DFT results

Compound, System, Functional, Remark, Result
a regular Ge-Ge bond near the interface of nitrided GeO2 on Ge(001), "1.1 Å into the Ge from interface 2, total charge 0, reaction: Ge-Ge + H2 → Ge-H + H-Ge", HISS, one path at one site in one model; not checked against measurements, initial-state energy relative to the isolated neutral site and gas-phase H2 0.26 eV; relative energy of the transition state (zero: separated neutral site and H2 gas molecule) 3.17 eV; E_FS relative to neutral site + H2(g) 0.98 eV
beta-Si3N4, "point defect Zr_Si, spin state with total moment 1 μB for defect charge -1 and 0 μB for defect charge -2", DD-r2SCAN, -, ΔQ (-1/-2) 2.29 amu^½ Å; maximum displacement of any atom between the q = -1 and q = -2 geometries 0.23 angstrom
clean (0001) facet of Ru, "reaction thiophene → C4H3S* + H* (by C-H scission), in-plane cell area 1.01 nm², pressure of the gas 10 Pa", transition-state theory on optB88-vdW//r2SCAN+rVV10, r2SCAN+rVV10 missed its lab check on sticking probabilities; assumes that the H is carried off; with estimated vibrations, "log10 of the net rate per site in s⁻¹ at 150 °C, ignoring competing reactions 3.7; log10 of the net rate per site in s⁻¹ at 250 °C, ignoring competing reactions 4.4; log10 of the net rate per site in s⁻¹ at 350 °C, ignoring competing reactions 4.4; log10 of the net rate per site in s⁻¹ at 450 °C, ignoring competing reactions 4.3"
TiO2 in the rutile structure with Al on 2 of the Ti sites and 1 O site left vacant in 16 formula units, "lowest arrangement found, (001) film at 0% biaxial strain, space group Fmm2, the ideal rutile cell's axes a ≤ b", PBEsol on r2SCAN+rVV10 geometries, not checked against measurements, site-averaged aa component of the Al Born effective charge tensor 3.92 e; average Born dynamical charge of Al along b 3.92 e; average dynamical effective charge of aluminum in the c direction 3.47 e; site-averaged aa component of the Ti Born effective charge tensor 5.50 e; average Born dynamical charge of Ti along b 5.50 e; average dynamical effective charge of titanium in the c direction 7.12 e